Computed values

crystal & symmetry & case & theory & remark & result \\
\hline
NNb & P$\bar{6}$m2, no. 187 & silicon impurity atoms dissolved, rich limits set by the pure elements or spontaneous vacancies, ignoring other compounds & RPBE on r²SCAN geometries & not checked against measurements & activation energy for interstitial diffusion at equilibrium under Nb-rich conditions, referenced to the most stable site 6.73 eV; activation energy for interstitial diffusion at equilibrium under N-rich conditions, referenced to the most stable site 7.71 eV \\
CoSi$_{2}$ & Fm$\bar{3}$m, no. 225 & manganese impurity atoms dissolved, rich limits set by the pure elements or spontaneous vacancies, ignoring other compounds & r2SCAN & not checked against measurements & activation energy for interstitial diffusion at equilibrium under Co-rich conditions, referenced to the most stable site 2.88 eV; activation energy for interstitial diffusion at equilibrium under Si-rich conditions, referenced to the most stable site 2.88 eV \\
NTi & Fm$\bar{3}$m, no. 225 & lithium impurity atoms dissolved, rich limits set by the pure elements or spontaneous vacancies, ignoring other compounds & optB86b-vdW on r²SCAN geometries & not checked against measurements & activation energy for interstitial diffusion at equilibrium under Ti-rich conditions, referenced to the most stable site 5.13 eV; activation energy for interstitial diffusion at equilibrium under N-rich conditions, referenced to the most stable site 7.65 eV \\
Ti5Si3 & P63/mcm & dissolved Ag, rich limits set by the pure elements or spontaneous vacancies, ignoring other compounds & PBEsol on r²SCAN geometries & not checked against measurements & activation energy for interstitial diffusion at equilibrium under Ti-rich conditions, referenced to the most stable site 1.84 eV; activation energy for interstitial diffusion at equilibrium under Si-rich conditions, referenced to the most stable site 2.10 eV \\